Q: What does PBE+D3(BJ) give for the (001) surface plane of monoclinic KSbS₂ (C2/c) (14.8 Å thick film)?
A: The E_vac − E_CBM is 3.41 eV.

Q: What does HSE06@PBE give for the (100) surface plane of orthorhombic LiC (Immm) (7.3 Å thick film)?
A: The E_vac − E_CBM is 2.05 eV.

As measured, SiO2 (amorphous) has an electron affinity of 0.9 eV (298 K).
Q: What does LDA give for the (001) surface of α-cristobalite SiO2 (P41212) (7.1 Å film)?
A: The E_vac − E_CBM is 4.93 eV.

Task: estimate the LDA result for the (101̄0) surface plane of trigonal Mg₂CdZn₃O₆ (P31m) (14.9 Å thick film).
Answer: E_vac − E_CBM 4.30 eV

Q: What does HSE06@PBE give for a sheet of W2MoS5Se (Cm) (1 layer) (remark: doubtful)?
A: The E_vac − E_CBM is 3.59 eV.

Task: estimate the LAK result for the (010) surface plane of monoclinic InGaAlP₃ (Cm) (8.0 Å thick film).
Answer: E_vac − E_CBM 3.90 eV

Task: estimate the optB88-vdW result for the (010) surface of AlBN2 (Cm) (4.0 Å film).
Answer: E_vac − E_CBM 3.93 eV

Task: estimate the PBE result for the (112̄0) surface plane of rhombohedral Ga₃Al₂P₂As₃ (R3m) (4.0 Å thick film).
Answer: E_vac − E_CBM 3.65 eV